Formula, Case, Theory, Remark, "Ru 3d5/2 core-level binding energy (CLBE, Fermi-level reference, aligned to one measured peak) [eV]", ΔE_B(Ru 3d5/2) relative to the substrate line [eV], "Ru 3d5/2 core-level shift excluding final-state screening, relative to the same line of the substrate [eV]", Final-state relaxation term in BE(Ru 3d5/2) − BE(substrate Ru 3d5/2) [eV]
Ru(0001)-(2×2) with 0.25 ML of O in hcp sites, "surface Ru atom (bonded to 9 Ru, and to N of the adsorbate; 1.1 Å below the adsorbate-free surface's top heavy atom; one of 2 alike) beside intact adsorbed Mo(NtBu)2(NMe2)2, areal coverage of 0.57 per square nanometer", r2SCAN ΔSCF on r2SCAN+rVV10 geometries, "its lab check passed, but had no case like this", 279.68, -0.31, -0.26, -0.05